r2SCAN gives Cm$_{2}$MoN$_{4}$ in Fddd a total magnetic moment of 0.00 μB per formula unit.
r2SCAN+rVV10 predicts that KCmS2 in R-3m has a total magnetic moment of 0.00 μB per formula unit.
r2SCAN+U gives CeAl$_{2}$CmO$_{6}$ in Imm2 a total magnetic moment of 6 μB per formula unit and a magnetisation μ$_{0M}$ of 0.66 T.
r2SCAN+rVV10 gives Tl$_{9}$CmTe$_{6}$ in I4/m a total magnetic moment of 0.00 μB per formula unit.